compound & space group & system & experiment & theory & remark & result \\
\hline
B4AlP3Sb2 & Imm2 & - & - & SG4 & doubtful: it includes the strain energy of another functional's geometry & energy of formation 0.08 eV per atom \\
CaIr2In2 & I4/mmm & +3% uniaxial strain along [001], other dimensions held & - & r2SCAN & doubtful & energy relative to the unstrained cell 10.58 meV/atom \\
PtNiO4 & P-3m1 & uniaxially strained by -2% along [0001] & - & optB88-vdW & doubtful: the gap is so narrow that the bands may be inverted & mean electron mass 1.21 electron masses \\
diarsenic trioxide (As2O3) & R3m & uniaxially strained by -2% along [1-100] & - & rev-vdW-DF2 & doubtful: it relaxed to a cell whose proportions differ from the given one's by over 8% & energy relative to the unstrained cell 2.689 meV/atom; uniaxial stress, positive in tension -2.246 GPa \\
ScMnNi4 & F-43m & - & - & r2SCAN & - & density of states within about 0.2 eV of the Fermi level 0.719 states/eV per atom; spin polarisation near the Fermi level -64.07 %; largest spin moment on one atom 4.013 μB \\
GST-124 (GeSb2Te4) & - & two-dimensional crystal, uniaxial strain of -1% parallel to the shortest primitive vector & - & HSE06@PBE & - & computed smallest direct gap 0.775 eV \\
Ga4Mn3PdY2 & P-4m2 & - & - & AM05 & doubtful: it includes the strain energy of another functional's geometry & energy of formation -0.26 eV per atom \\
AgCr2S4 & Fd-3m & up-up-down-down antiferromagnetic order & - & HSE06 & - & net moment 0.00 μB per atom \\
Ti3Y5N8 & R-3m & uniaxially strained by +1.6% along [1-100] & - & r2SCAN+SOC & - & density of states within about 0.4 eV of the Fermi level 0.284 states/eV per atom \\
Cd5MgS4Te2 & P3m1 & - & - & PBEsol & - & elastic constant C44 12.04 GPa; Poisson's ratio (Hill average) 0.373; longitudinal speed of sound in a polycrystal 3.805 km/s; transverse speed of sound in a polycrystal 1.714 km/s; elastic Debye temperature 190.8 K \\
Pb4CdS5 & I4/mmm & uniaxially strained by -1% along [100] & - & HSE06 & - & computed band gap 1.14 eV \\
TiHf3O8 & R-3m & - & - & r2SCAN & - & energy of formation -3.65 eV per atom \\
AlScAg2S2Te2 & C2 & in the Ag2AlGaS2Te2 lattice & - & BLYP & - & computed band gap 1.18 eV \\
In2Al5As4Sb3 & R3m & -0.75% uniaxial strain along [0001] & - & PET-OMat-S (machine-learned potential) & - & volume 27.8 Å³ per atom \\
IrLa2CaO6 & R-3 & in the CaLa2CoO6 lattice & - & PBEsol & - & bulk modulus 196 GPa \\
HgCu2GeS2Te2 & Fmm2 & - & - & r2SCAN & - & energy of formation -0.22 eV per atom \\
Au5In & R32 & - & - & AM05 & - & bulk modulus 140 GPa \\
AlIn8 & I4/mmm & - & - & PBEsol & - & lowest optical phonon at the zone centre (negative if imaginary) 22.75 cm⁻¹ \\
Ba4SnGeBi4 & Cm & biaxial ε∥ = +1.2%, (010) plane & - & PET-OMat-S (machine-learned potential) & - & volume 40.1 Å³ per atom \\
Zn3HgS2Se2 & R3m & - & - & GW (G0W0@r2SCAN) & - & computed smallest direct gap 1.724 eV \\
copper thiochromite (CuCr2S4) & C2/m & - & - & PBEsol & not the ground state & density 4.879 g/cm³; mean distance to the nearest neighbour 2.292 Å; lattice constant a 12.21 Å; lattice constant b 3.277 Å; lattice constant c 5.590 Å; β of the conventional cell 115.8 ° \\
Al3Cr & I4/mmm & - & Al3Cr (phase not stated): formation enthalpy -12 kcal/mol (298 K) & LDA & - & energy of formation -0.13 eV per atom \\
GaY2Sc2N5 & R-3m & - & - & PET-OMat-S (machine-learned potential) & - & volume 12.4 Å³ per atom \\
Bi4CoFe4 & I4/m & - & - & PBEsol & - & energy of formation 0.20 eV per atom \\
FeIn2SnO6 & R-3 & spins ferromagnetic & - & r2SCAN & - & spin polarisation near the Fermi level -89.28 %; largest spin moment on one atom 3.729 μB \\
Bi2NdO4Cl & P4/mmm & - & - & PBEsol+SOC & - & largest spin moment on one atom 2.712 μB; largest orbital moment on one atom, in size 1.827 μB \\
GaAl2B2P5 & R3m & - & - & PET-MAD-S 1.6 (machine-learned potential) & - & volume 16.8 Å³ per atom \\
BiIrRbO6 & P312 & - & - & OFR2 & - & net moment 0.13 μB per atom \\
manganese trifluoride (MnF3) & C2/c & up-up-down-down antiferromagnetic order & MnF3 (monoclinic, C2/c): ordered moment 4 μB (for Mn, neutron diffraction) & PBEsol & - & largest spin moment on one atom 3.598 μB; energy relative to the parallel start 73.20 meV per Mn atom \\
Al2Ag8P & C2/m & - & - & r2SCAN & - & volume 17.7 Å³ per atom \\
AlCuPtRu & F-43m & - & - & HSE06 & doubtful & volume 14.1 Å³ per atom \\
In5P2As2Sb & C2 & - & - & M11 & - & computed band gap 4.35 eV \\